DFT results

r2SCAN predicts that AgSc3Mg4 (P4/mmm) has a density of states within about 0.2 eV of the Fermi level of 0.854 states/eV per atom.

r2SCAN gives the (110) Mn2CrSi surface (Fm-3m) (3.9 Å film) (remark: doubtful) a density of states within about 0.2 eV of the Fermi level of 0.622 states/eV per atom, a spin polarisation near the Fermi level of 17.05 % and a largest spin moment on one atom of 2.894 μB.

r2SCAN predicts that the (100) RuThSi3 surface (I4mm) (8.4 Å film) has a density of states within about 0.2 eV of the Fermi level of 0.499 states/eV per atom.

r2SCAN gives the (101) La2BaO2 surface (I4/mmm) (8.1 Å film) a density of states within about 0.2 eV of the Fermi level of 0.884 states/eV per atom.